compound, case, functional, remark, result
atomic H adsorbed on bare β-Si₃N₄(0001), adsorbate surface density 0.67 × 10¹⁸ m⁻², r2SCAN+rVV10, "the surface is metastable, as it has a lower form", net Bader charge on the adsorbate 0.40 e; vacuum level shift on adsorption -0.14 eV; magnitude of the adsorbate's Hirshfeld spin moment 0.00 μB
clean Si(001)-2×1, "band of the antisymmetric deformation of GeH3 bonded to Ge (2 modes per cell) at the reacting site after the step GeH4(g) → GeH3* + H* (at neighbouring atoms of two dimers in one row (bare Ge and bare Ge)), 2.4 nm² cell", DFT-PBEsol, the product may have lower forms, harmonic wavenumber (intensity-weighted mean) 841 cm-1